amorphous Al2O3 with 7.2×10¹⁴ OH/cm², reaction O-H* + Ru(dmbd)(CO)3 → O-Ru(CO)3(dmbd·H)* (Ru(dmbd)(CO)3 = tricarbonyl(2,3-dimethylbutadiene)ruthenium), 1.11 nm² surface unit cell, gas-phase pressure of 10 Pa by transition-state theory on optB88-vdW//r2SCAN+rVV10 (remark: r2SCAN+rVV10 missed its lab check on sticking probabilities; a lower path may exist; one patch of a glass that a learned potential made; the slab has a lower form; with estimated vibrations) => log10 of the surface reaction rate constant relative to the adsorbed state, k in s⁻¹, T = 250 °C 1.0
amorphous SiO2 with 4.1×10¹⁴ OH/cm², reaction O-[C4H12NSi]* + Ta(NMe2)5 → O-Ta(NMe2)4* + [C4H12NSi]NMe2 (Ta(NMe2)5 = pentakis(dimethylamido)tantalum) at a full inhibitor layer of bis(dimethylamino)dimethylsilane (bound by SiMe2(NMe2)2 + H* → SiC4H12N* + C2H7N; 2.1 per nm²), 1.45 nm² surface unit cell, gas-phase pressure of 10 Pa by transition-state theory on ωB97M-V//r2SCAN+rVV10 (remark: not checked against measurements; a higher saddle may lie on the way; an unconfirmed saddle; one patch of a glass that a learned potential made; the slab has a lower form; with estimated vibrations) => log10 of the surface reaction rate constant relative to the adsorbed state, k in s⁻¹, T = 250 °C -21.5